Si in an interstitial position in diamond (carbon) (q = -1, 1 unpaired spin, defect density 1e20 cm⁻³, without phonon-carrier scattering) was studied in HSE06 (partly with r2SCAN force constants) + T-matrix and Boltzmann transport (remark: the same calculation in r2SCAN missed its lab check on dopants that give free carriers; leaves out scattering by the defect's spin or reorientation; from a small supercell, whose images affect the defect strongly), where its ⟨τ<sub>ph</sub>-def⁻¹⟩ at 4 THz equals 1.1 ns⁻¹, its ⟨τ<sub>ph</sub>-def⁻¹⟩ at 6 THz equals 13 ns⁻¹, its ⟨τ<sub>ph</sub>-def⁻¹⟩ at 8 THz equals 220 ns⁻¹, its ⟨τ<sub>ph</sub>-def⁻¹⟩ at 12 THz equals 180 ns⁻¹, its ⟨τ<sub>ph</sub>-def⁻¹⟩ at 16 THz equals 220 ns⁻¹ and its ⟨τ<sub>ph</sub>-def⁻¹⟩ at 24 THz equals 140 ns⁻¹.
A C substitutional on B in zinc-blende boron phosphide (F-43m) ([defect] = 1×10²⁰ cm⁻³, q = +1, ignoring scattering from mobile carriers) was studied in PBEsol (partly with r2SCAN force constants) + T-matrix and Boltzmann transport (remark: the same calculation in r2SCAN missed its lab check on dopants that give free carriers), where its ⟨τ<sub>ph</sub>-def⁻¹⟩ at 1.5 THz equals 0.0013 ns⁻¹, its ⟨τ<sub>ph</sub>-def⁻¹⟩ at 2 THz equals 0.0043 ns⁻¹, its ⟨τ<sub>ph</sub>-def⁻¹⟩ at 3 THz equals 0.025 ns⁻¹, its ⟨τ<sub>ph</sub>-def⁻¹⟩ at 4 THz equals 0.095 ns⁻¹, its ⟨τ<sub>ph</sub>-def⁻¹⟩ at 6 THz equals 0.98 ns⁻¹ and its ⟨τ<sub>ph</sub>-def⁻¹⟩ at 8 THz equals 4.9 ns⁻¹.
Ti at a substitutional site in c-silicon (neutral point defects, number density 1·10²⁰ cm⁻³) was studied in PBEsol (partly with r2SCAN force constants) + T-matrix and Boltzmann transport (remark: the same calculation in r2SCAN missed its lab check; from a small supercell, whose images affect the defect strongly), where its ⟨τ<sub>ph</sub>-def⁻¹⟩ at 1 THz equals 0.75 ns⁻¹, its ⟨τ<sub>ph</sub>-def⁻¹⟩ at 1.5 THz equals 5.4 ns⁻¹, its ⟨τ<sub>ph</sub>-def⁻¹⟩ at 2 THz equals 93 ns⁻¹, its ⟨τ<sub>ph</sub>-def⁻¹⟩ at 3 THz equals 270 ns⁻¹, its ⟨τ<sub>ph</sub>-def⁻¹⟩ at 4 THz equals 160 ns⁻¹ and its ⟨τ<sub>ph</sub>-def⁻¹⟩ at 6 THz equals 110 ns⁻¹.
Interstitial F in 3C-SiC (F-43m) (charge +1, no free-carrier scattering, 1e20 defects/cm³) was studied in HSE06 (partly with r2SCAN force constants) + T-matrix and Boltzmann transport (remark: the same calculation in r2SCAN missed its lab check on dopants that give free carriers; the defect's scattering is probably a little low; from a small supercell, whose images affect the defect strongly; rough, as an atom is too loosely held to be harmonic), where its ⟨τ<sub>ph</sub>-def⁻¹⟩ at 2 THz equals 1.6 ns⁻¹, its ⟨τ<sub>ph</sub>-def⁻¹⟩ at 3 THz equals 0.89 ns⁻¹, its ⟨τ<sub>ph</sub>-def⁻¹⟩ at 4 THz equals 2.6 ns⁻¹, its ⟨τ<sub>ph</sub>-def⁻¹⟩ at 6 THz equals 71 ns⁻¹, its ⟨τ<sub>ph</sub>-def⁻¹⟩ at 8 THz equals 56 ns⁻¹ and its ⟨τ<sub>ph</sub>-def⁻¹⟩ at 12 THz equals 56 ns⁻¹.